Task: estimate the PET-OMat-S (machine-learned potential) result for Ta2Ru7Co [P3m1].
Answer: average volume per atom 14.4 Å^3/atom

Q: What does DFT (PBEsol) give for RhCo6Pt [No. 187]?
A: The density of states N(E) averaged over approximately EF ± 0.2 eV is 0.853 states/eV per atom, the spin polarisation near the Fermi level is -34.58 %, the highest spin magnetic moment among all atomic sites is 1.705 μ_B, the E_MAE (easy axis > 0) is 0.053 meV per atom, the magneto-crystalline anisotropy energy (MAE) per volume (positive values favour an easy axis) is 0.733 MJ/m³ and the orbital magnetic moment of the most magnetic element is 0.068 μ_B.

Q: What does GW (G0W0@r²SCAN) give for ordered Ge1.5Si1.5N4 [No. 5] (on the lattice of Sn3Si3N8)?
A: The calculated lowest direct bandgap is 3.006 eV.

Task: estimate the vdW-DF3-opt2 result for Ni5GeSi [No. 123].
Answer: density of states N(E) averaged over approximately EF ± 0.2 eV 0.248 states/eV per atom

Task: estimate the EAM (force field) result for Pd6NiAg [No. 123] (-0.5% uniaxial strain along [001]).
Answer: energy difference ΔE with respect to the unstrained lattice 0.084 meV per atom and applied uniaxial stress (σ > 0 for tension) -0.365 GPa

Task: estimate the DFT (PBEsol) result for FeCoPd4Ni5 [Cm] (-1.5% biaxial strain in the (001) plane).
Answer: magnetic moment 0.84 μB per atom

Q: What does r2SCAN meta-GGA give for Sc5InN6 [No. 123] (-3% biaxial strain in the (001) plane, other dimensions held) (remark: doubtful)?
A: The energy difference ΔE with respect to the unstrained lattice is 38.22 meV per atom.

Q: What does HSE06 hybrid DFT give for ordered Sn0.5Ge1.5C3 [No. 119] (remark: doubtful: it includes the strain energy of another functional's geometry)?
A: The formation energy is 0.92 eV per atom.